DFT results

Na3CrNp2S6 (space group C2/m) by HSE06 hybrid DFT => calculated direct gap Eg^dir 1.17 eV
Ag2PdAuBr6 (space group P1) by HSE06 hybrid DFT => calculated direct gap Eg^dir 1.15 eV, calculated Eg^SOC 1.08 eV